First-principles data

When Mn on Al's site at the As core of the perfect 60° dislocation in AlAs (F-43m) (Burgers vector 1/2⟨110⟩, line along ⟨110⟩, glide plane (111), core structure: glide set, with a 5/7 ring and a single period, one defect per 16.1 Å of line) is calculated with HSE06 on r2SCAN geometries (remark: not checked against measurements; includes the potential of a charged line, which depends on the cell), the transition level above the bulk valence band (+1/-1, at the core) is 1.06 eV. We ran r2SCAN on Zn-site Fe at a perfect (undissociated) screw dislocation in SeZn (F-43m) (b = 1/2⟨110⟩, line direction ⟨110⟩, lowest-energy core structure found, one defect per 16.0 Å of line) (remark: not checked against measurements) and found that its transition level above the bulk valence band (+1/0, at the core) is 0.54 eV and its transition level above the bulk valence band (+1/0, in the bulk) is 0.43 eV. We ran r2SCAN on nitrogen interstitial at an a-type edge dislocation threading along [0001] in GaN (P6_3mc) (Burgers vector 1/3⟨11-20⟩, line along [0001], glide plane (1-100), core structure: 8 ring, one defect per 10.4 Å of line) (remark: not checked against measurements) and found that its transition level above the bulk valence band (+1/0, at the core) is 1.14 eV and its transition level above the bulk valence band (0/-1, at the core) is 1.30 eV. We ran HSE06 on r2SCAN geometries on Fe_Ga at the Ga core of the 90° Shockley partial dislocation in GaSb (F-43m) (Burgers vector 1/6⟨112⟩, line along ⟨110⟩, glide plane (111), core structure: glide set, with the double-period reconstruction, one defect per 17.3 Å of line) (remark: not checked against measurements; one charge is missing in this method; includes the potential of a charged line, which depends on the cell; an electronic state is unsure) and found that its transition level above the bulk valence band (+1/0, at the core) is 0.16 eV and its transition level above the bulk valence band (0/-1, at the core) is 0.24 eV. When Be substituting for Si at the C-core basal-plane 30° Shockley partial in CSi (P6_3mc) (4H polytype, Burgers vector 1/3⟨1-100⟩, line along ⟨11-20⟩, glide plane (0001), core structure: glide set, with its core atoms paired along the line, one defect per 12.3 Å of line) is calculated with r2SCAN (remark: not checked against measurements), the transition level above the bulk valence band (0/-1, at the core) is 0.65 eV, the transition level above the bulk valence band (-1/-2, at the core) is 1.60 eV, the transition level above the bulk valence band (0/-1, in the bulk) is 0.14 eV and the transition level above the bulk valence band (-1/-2, in the bulk) is 0.81 eV. When Al_Ga at the As core of the 90° Shockley partial dislocation in AsGa (F-43m) (Burgers vector 1/6⟨112⟩, line along ⟨110⟩, glide plane (111), core structure: glide set, with the double-period reconstruction, one defect per 16.0 Å of line) is calculated with r2SCAN (remark: not checked against measurements), the transition level above the bulk valence band (0/-2, at the core) is 0.62 eV and the transition level above the bulk valence band (-2/-3, at the core) is 0.72 eV.